Calculated properties

| Crystal | Space group | System | Method | Remark | Result |
|---|---|---|---|---|---|
| ordered ZnS₀.₆₂₅Se₀.₃₇₅ | Pmm2 | Br_{Se} (site 2 of 2), substituted fraction x = 1/6 | HSE06 | doubtful: it includes the strain energy of another functional's geometry | substitution energy 2.10 eV |
| InRbCs₂I₄ | P2/m | neutral Cs_{Rb}, 32-atom simulation cell, with respect to the elemental phases | PET-OMat-S (machine-learned potential) | - | defect formation energy -0.07 eV |
| Al₂V₅C₃ | R3̄m | neutral Vac_{C} (site 2 of 2), 40 atoms per supercell | HISS | - | density of states within about 0.4 eV of the Fermi level 0.376 states/eV per atom |
| Hg₃Cs₂I₈ | P1 | Tl_{Cs}, substituted fraction x = 1/4 | PBEsol | - | substitution energy 2.16 eV |
| Sc₇Te | Cmcm | S_{Te}, substituted fraction x = 1/4 | SG4 | doubtful: it includes the strain energy of another functional's geometry | substitution energy -0.78 eV |
| Ta₃TiC₂Sn₂ | P3m1 | neutral Nᵢ, 32-atom simulation cell, with respect to the elemental phases | LDA | doubtful: it includes the strain energy of another functional's geometry | defect formation energy 0.56 eV |
| Cu2La2O2SSe | P4mm | - | PBEsol | - | hole mass (harmonic mean over directions) 0.619 m_e |
| Al₄Ru₅Mn | P4/mmm | - | PET-OMat-S (machine-learned potential) | - | volume 13.5 Å³ per atom |
| In₂Al₂NPAs₂ | Pmm2 | - | WC | - | density of states within about 0.4 eV of the Fermi level 0.067 states/eV per atom |
| Pt₂YCa (010) surface | Amm2 | 9.6 Å thick film | PBEsol | - | work function 3.48 eV |
| AgNbHf (100) surface | P4/nmm | 5.1 Å thick film | r2SCAN+SOC | - | work function 3.66 eV |
| MgNiO3 | R-3 | (0001) surface, 9.0 Å film | HISS | - | computed band gap 3.93 eV |